Computed values

compound & system & method & remark & result \\
\hline
silicon nitride wet-etch step in which water, aided by H$_3$PO$_4$, cleaves the Si-N bond of the model cluster Si(NH$_2$)(OH)$_2$-NHSiH$_3$ in aqueous solution & 3 further explicit waters, etchant at 1 mol/L, associative path & r²SCAN-D4/SMD//B3LYP-D4 & this method missed its lab check; the change with temperature is unreliable; probably overstates the barrier, as another protonated group would leave first; ωB97M-V's Si-N barriers are far below those from measured etch rates & log10 k (Eyring, per bond, k in s⁻¹, 80 °C, 1 M etchant) 6.4; log10 k (Eyring, per bond, k in s⁻¹, 160 °C, 1 M etchant) 7.7 \\
InGaZnO$_4$ in the amorphous state & reaction Zn-O + H2O → Zn-OH + H-O of one molecule with one Zn-O bond, at one 1.89 Å bond picked as typical, with the attacked Zn bonded to 4 O, and the leaving O to 2 Ga and 1 Zn at angles of 114° and 128° to the bond & r²SCAN+rVV10 & not checked against measurements; a learned potential made the glass; other bonds change too; the search is unsure in glasses with a metal & insertion energy of the intact molecule from the gas phase to a site beside the bond in the empty glass -0.15 eV \\
amorphous SiO$_2$ with 4.1 OH/nm² & GeCl4 adsorbed, 1.45 nm² cell, gas at 10 Pa & transition-state theory on ωB97M-V//r²SCAN+rVV10 & not checked against measurements; one patch of a glass that a learned potential made; the reference surface relaxed to a lower form; the slab has a lower form & lg θ$_{eq}$ for molecular adsorption at 250 °C, with no reactions considered -6.7 \\
Ir/Cu(111) (single adatom) & - & transition-state theory on PBEsol with r²SCAN+rVV10's prefactor & the same calculation in r2SCAN+rVV10 missed its lab check on barriers; only a scale, as the barrier is under 3 kT & adatom hop rate per path along the easy diffusion direction at 100 °C 1e+11 s⁻¹; adatom hop rate per path along the easy diffusion direction at 250 °C 2.3e+11 s⁻¹; adatom hop rate per path along the easy diffusion direction at 400 °C 3.6e+11 s⁻¹ \\
the aqueous cleavage of the Si-O bond of Si(OH)3-OGa(OH)2(H2O) (a cluster model of a silicate of Ga) by HF with H3O⁺ & 3 further explicit waters, etchant at 1 mol/L, its parts already together, associative path & ωB97M-V/SMD//B3LYP-D4 & this method missed its lab check; includes the metal's uptake of water; the metal may hold too few waters; forms with a further bridge, which can be much lower, were left out & Gibbs energy ΔG at 25 °C of the third intermediate (an adduct) referenced to infinitely separated reactants 1.5 kJ mol⁻¹; ΔG(INT4) vs. separated reactants (adduct, 25 °C) -15.8 kJ mol⁻¹; relative Gibbs energy of transition state 5 (Si–O scission, 25 °C, separated reactants = 0) -3.0 kJ mol⁻¹; Gibbs free energy of the product complex relative to the separated reactants at 25 °C -29.0 kJ mol⁻¹ \\
the aqueous equilibrium [NiF2(H2O)4] ⇌ [NiF2(OH)(H2O)3]⁻ + H⁺ & - & LC-ωPBE-D3(BJ)/SMD//B3LYP-D4 with no outer waters and a literature proton hydration energy & the same calculation in ωB97M-V/SMD missed its lab check; the method's mean absolute error on like measurements is 4.1 log units & pK_a at 25 °C 16.7 \\
Si3Ge (P-4m2) with Al on 12.5% of the Ge sites (1.5×10²¹ cm⁻³) & ordered alloy, periodic array of neutral dopants, at the undoped r2SCAN lattice, no spin-orbit coupling & HSE06 on r²SCAN geometries & not checked against measurements & height of the valence-band maximum (VBM) above the Fermi energy 0.399 eV; E$_C$ − E$_F$ 1.228 eV \\
Cl⁻ production by DEA to gas-phase MoCl$_3$I with MoCl$_2$I as the neutral fragment & - & CCSD(T)//ωB97X-D3(BJ) & not checked against measurements; some of this molecule's thresholds have a large triples correction & 0 K thermochemical limit for the reaction -0.12 eV \\